DFT results

At the r2SCAN level, BaO3 (Aea2) (at 5 GPa) shows an atomic volume of 15.5 Å3/atom. At the r2SCAN level, tetragonal BaSiClF5 (I4mm) (remark: doubtful) shows a harmonic mean of the directional hole effective masses of 5.165 mₑ. At the r2SCAN level, orthorhombic MgCa2O3 (Immm) (at 4.5 GPa) (remark: without LO-TO splitting) shows a highest optical phonon frequency at Γ of 499 cm^-1. At the PBEsol level, tetragonal GaAl2RuMn2 (I4mm) shows an average DOS within approximately ±0.4 eV of the Fermi level of 0.769 states/eV per atom, a degree of spin polarisation around EF of -54.60 %, a highest Γ-point phonon frequency of the simulation cell of 351.8 cm^-1 and a largest single-site spin moment (m_max) of 2.131 μB. At the WC level, L12 Co3Nb (Pm-3m) shows an average DOS within approximately ±0.2 eV of the Fermi level of 0.970 states/eV per atom and a mean magnitude of the group velocity on the Fermi surface of 2.642 10⁵ m/s. At the PBEsol level, rhombohedral Al2Ga2PAs3 (R3m) (on the lattice of In2Al2PAs3) shows a theoretical Eg^dir of 0.439 eV. At the HSE06 level, trigonal Ga5InP5Sb (P3m1) (+1.2% biaxial strain in the (0001) plane) shows a theoretical Eg^dir of 0.418 eV, an E(ε) − E(0) of 3.443 meV/atom and a mean biaxial stress (tension positive) of 2.003 GPa. At the MACE-MPA-0 (machine-learned potential) level, orthorhombic Cd3MnO4 (Pmmm) (remark: not the ground state) shows a lowest zone-centre optic mode frequency (negative when imaginary) of 83.26 cm^-1. According to PBEsol, triclinic AlInHg2I4 (P1) (+1.5% biaxial strain in the (001) plane) has an E(ε) − E(0) of 1.140 meV/atom and a mean biaxial stress (tension positive) of 0.340 GPa. According to N12-SX, trigonal RbCsTeSe (P3m1) has an atomic volume of 47.1 Å3/atom. At the rev-vdW-DF2 level, Sc3Rh2Pt (P4/mmm) shows a formation energy per atom of -1.09 eV/atom. According to PBEsol+SOC, orthorhombic Al2Co2SiGe (Imma) (remark: doubtful: it includes the strain energy of another functional's geometry) has an energy of mixing ΔE_mix (reference states: CoAlGe and CoAlSi, both in space group P4/nmm) of 5.007 meV/atom. At the SevenNet-l3i5 (machine-learned potential) level, tetragonal BiAgF4 (I41/amd) shows a formation energy per atom of -2.00 eV/atom. At the MACE-MPA-0+D3(BJ) (machine-learned potential) level, monoclinic BiSb3Te4S2 (Pm) shows a bulk elastic modulus of 31 GPa. At the LDA level, trigonal Bi2ZrCu2 (P-3m1) shows an atomic volume of 22.3 Å3/atom. At the r²SCAN+SOC level, orthorhombic In3KBr4 (Cmmm) shows a formation energy per atom of -1.11 eV/atom.